Within r²SCAN+SOC, C replacing P (next to 6 Ti) in HfTi3As2P2 (P3m1) (1-in-8 replacement) is found to have an electronic density of states near the Fermi level (within about 0.4 eV) of 0.394 states/eV per atom.
The neutral Hf vacancy in MgHfTi2C (P4/mmm) (30 atoms per supercell) was studied in DFT-LDA, where its electronic density of states near the Fermi level (within about 0.4 eV) equals 0.783 states/eV per atom.
Within HISS, Ta substituting for V (next to 6 Al and 6 V) in V5Al4 (I4/mmm) (1 in 15) is found to have an electronic density of states near the Fermi level (within about 0.4 eV) of 0.352 states/eV per atom.
Within r²SCAN+rVV10, La2Zn3MnGe4 (P-4m2) is found to have an electronic density of states near the Fermi level (within about 0.4 eV) of 0.338 states/eV per atom, a DOS spin polarization near E_F of -41.07 % and a largest local magnetic moment (spin contribution) of 3.922 Bohr magnetons.
Within r2SCAN meta-GGA, the neutral Hf vacancy (11-fold site) in Hf2Ge (P-62m) (27 atoms per supercell) is found to have an electronic density of states near the Fermi level (within about 0.4 eV) of 0.616 states/eV per atom.
Within r²SCAN+SOC, the neutral Y vacancy in Mg3Y3PtGa2 (P31m) (27 atoms per supercell) is found to have an electronic density of states near the Fermi level (within about 0.4 eV) of 0.710 states/eV per atom.
Within r²SCAN+D3(BJ)-ATM, a neutral O interstitial in SrAuP (I-4m2) (30-atom cell) is found to have an electronic density of states near the Fermi level (within about 0.4 eV) of 0.149 states/eV per atom.
The neutral P vacancy in skutterudite rhodium triphosphide (32 atoms per supercell) was studied in HSE06 hybrid DFT, where its electronic density of states near the Fermi level (within about 0.4 eV) equals 0.141 states/eV per atom.